Calculated properties

[SCAN] Ba2O6TiZr (Fm-3m, cubic), +1.5% biaxial (001) strain at constant perpendicular cell length: electron effective mass = 0.69 m_e